When MoSi2-type AlAu₂ is calculated with DFT-HSE06, the near-Fermi-level density of states (DOS, window half-width ≈ 0.4 eV) is 0.206 states/eV per atom. When SrRhF6 (R-3m) is calculated with DFT-r2SCAN (remark: doubtful: the run may have ended in a false, metastable or unconverged electronic or spin state), the near-Fermi-level density of states (DOS, window half-width ≈ 0.4 eV) is 0.459 states/eV per atom and the spin polarisation near the Fermi level is -90.50 %. We ran BLYP on MnNi (Pmma) and found that its near-Fermi-level density of states (DOS, window half-width ≈ 0.4 eV) is 1.438 states/eV per atom, its spin polarisation near the Fermi level is 12.37 % and its maximum site-projected spin moment is 0.364 μ_B. We ran DFT (LDA) on Sc₂NO (R3̄m) and found that its near-Fermi-level density of states (DOS, window half-width ≈ 0.4 eV) is 0.261 states/eV per atom. We ran r2SCAN+SOC on IrAl₇Pd₈ (P1) (small pair separation) (remark: doubtful: the average over energy may be far from the value at the Fermi level itself, and can even change the other way) and found that its near-Fermi-level density of states (DOS, window half-width ≈ 0.4 eV) is 0.345 states/eV per atom. We ran vdW-DF-cx on Au2Ag (Cmcm) and found that its near-Fermi-level density of states (DOS, window half-width ≈ 0.4 eV) is 0.269 states/eV per atom. When Pt₁₂HfSc₃ (P4/mmm) is calculated with LAK, the near-Fermi-level density of states (DOS, window half-width ≈ 0.4 eV) is 0.517 states/eV per atom. When tin replacing gallium (site 2 of 2) in Ga₂Ir₄ScMg (P4/mmm) (dopant: Sn, 25%) is calculated with DFT-PBEsol, the near-Fermi-level density of states (DOS, window half-width ≈ 0.4 eV) is 0.165 states/eV per atom. We ran HSE12s on Sb substituting for Cr (8-fold site) in Mo4Cr3 (I4/mmm) (1 in 15) and found that its near-Fermi-level density of states (DOS, window half-width ≈ 0.4 eV) is 0.496 states/eV per atom. We ran DFT (LDA) on tin replacing tantalum in 2H-tantalum diselenide (P6₃/mmc) (1 in every 8 substituted) (remark: doubtful: the cell's symmetry or starting geometry may have kept it from a lower structure) and found that its near-Fermi-level density of states (DOS, window half-width ≈ 0.4 eV) is 0.642 states/eV per atom. We ran DFT-PBEsol on gallium replacing tin in SnIr₂LaSb (Cmme) (1 in every 6 substituted) and found that its near-Fermi-level density of states (DOS, window half-width ≈ 0.4 eV) is 0.612 states/eV per atom. When tellurium replacing chlorine in VNaCs₂Cl₆ (Fm3̄m) (dopant: Te, 8.33%) is calculated with DFT-PBEsol, the near-Fermi-level density of states (DOS, window half-width ≈ 0.4 eV) is 0.336 states/eV per atom, the spin polarisation near the Fermi level is 99.47 %, the net spin magnetization integrated over the cell is 3 μ_B and the maximum site-projected spin moment is 1.744 μ_B. We ran r2SCAN+SOC on Cd substituting for Sn in Ca3CoIn3Sn2 (P-62m) (1 in 6) and found that its near-Fermi-level density of states (DOS, window half-width ≈ 0.4 eV) is 0.548 states/eV per atom. When a neutral missing platinum atom (next to 9 Pt and 3 W) in Pt₅W (R32) (periodic cell with 24 atoms) is calculated with DFT-r2SCAN, the near-Fermi-level density of states (DOS, window half-width ≈ 0.4 eV) is 0.802 states/eV per atom. When neutral zinc on the palladium site in Zn₂PdZr₂ (P4/mbm) (periodic cell with 30 atoms) is calculated with DFT-PBEsol, the near-Fermi-level density of states (DOS, window half-width ≈ 0.4 eV) is 0.772 states/eV per atom. When gold replacing platinum in PtCo₂Ti (P4/mmm) (dopant: Au, 25%) is calculated with DFT-PBEsol, the near-Fermi-level density of states (DOS, window half-width ≈ 0.4 eV) is 0.938 states/eV per atom, the spin polarisation near the Fermi level is -40.59 %, the net spin magnetization integrated over the cell is 5.638 μ_B and the maximum site-projected spin moment is 0.873 μ_B. When zinc replacing silicon in Mn5Si3-type Zr₅Si₃ (P6₃/mcm) (1 in every 12 substituted) is calculated with HSE03, the near-Fermi-level density of states (DOS, window half-width ≈ 0.4 eV) is 0.423 states/eV per atom. When MnCuSrSe₃ (P2₁/m) is calculated with BEEF-vdW, the near-Fermi-level density of states (DOS, window half-width ≈ 0.4 eV) is 0.378 states/eV per atom, the spin polarisation near the Fermi level is 85.28 % and the maximum site-projected spin moment is 3.741 μ_B. We ran HSE12s on Zn₂ZrSc (Fm3̄m) and found that its near-Fermi-level density of states (DOS, window half-width ≈ 0.4 eV) is 0.620 states/eV per atom. When Sn substituting for W in WAs2 (C2/m) (25% Sn) is calculated with DFT-PBEsol, the near-Fermi-level density of states (DOS, window half-width ≈ 0.4 eV) is 0.406 states/eV per atom. When gold replacing platinum in SnPtHf₆ (Pm3̄) (1 in every 4 substituted) is calculated with DFT-r2SCAN, the near-Fermi-level density of states (DOS, window half-width ≈ 0.4 eV) is 0.846 states/eV per atom. We ran DFT-PBEsol on neutral cerium on the cobalt site in CoCeSi (P4/nmm) (periodic cell with 24 atoms) and found that its near-Fermi-level density of states (DOS, window half-width ≈ 0.4 eV) is 2.152 states/eV per atom, its spin polarisation near the Fermi level is 22.56 %, its net spin magnetization integrated over the cell is 5.795 μ_B and its maximum site-projected spin moment is 0.441 μ_B. When a neutral missing platinum atom (10-fold site) in Zn₆Pt₄La (P6̄m2) (periodic cell with 33 atoms) is calculated with DFT-r2SCAN, the near-Fermi-level density of states (DOS, window half-width ≈ 0.4 eV) is 0.353 states/eV per atom. When neutral arsenic on the phosphorus site in AlB₃PAs₃ (Pm) (periodic cell with 32 atoms) is calculated with DFT-PBEsol, the near-Fermi-level density of states (DOS, window half-width ≈ 0.4 eV) is 0.062 states/eV per atom.